First-principles data

formula & space group & system & method & remark & surface energy γ [J/m²] \\
\hline
PdAuIn$_{2}$(10$\bar{1}$0) surface & P$\bar{3}$m1, No. 164 & 7.3 Å thin film & DFT-HSE06 & doubtful: it includes the strain energy of another functional's geometry & 0.71 \\
PdGaO2 & R-3m & (11-20) surface, 4.4 Å film & DFT-HSE06 & doubtful: it includes the strain energy of another functional's geometry & 1.33 \\
U2TlSe6 & Immm & (100) surface, 3.9 Å film & DFT-r2SCAN & - & 0.59 \\
CsZnBr3 & C2/m & (110) surface, 7.7 Å film & SevenNet-l3i5 (machine-learned potential) & - & 0.05 \\
Pd4AuSn & C2/m & (100) surface, 4.2 Å film & DFT-PBEsol & - & 1.71 \\
Sr2Rh3Sb4 & Fmmm & (001) surface, 13.3 Å film & MACE-MPA-0 (machine-learned potential) & - & 0.19 \\
La$_{2}$Ni$_{3}$Si$_{2}$(001) surface & C2/m, No. 12 & 11.9 Å thin film & DFT-r2SCAN & - & 1.42 \\
SrNiSi2 & R3m & (11-20) surface, 5.8 Å film & r²SCAN+rVV10 & - & 1.09 \\
BeCdZnTe$_{3}$(11$\bar{2}$0) surface & P3m1, No. 156 & 8.5 Å thin film & PET-MAD-S 1.6 (machine-learned potential) & - & 0.26 \\
HfMo2N3 & P6322 & (10-10) surface, 13.0 Å film & HISS & doubtful: it includes the strain energy of another functional's geometry & 2.57 \\
Zr$_{5}$FePt$_{2}$(100) surface & Pbam, No. 55 & 10.7 Å thin film & DFT-r2SCAN & - & 1.53 \\
NiAl$_{4}$(110) surface & I4/mmm, No. 139 & 7.8 Å thin film & DFT (LDA) & - & 1.50 \\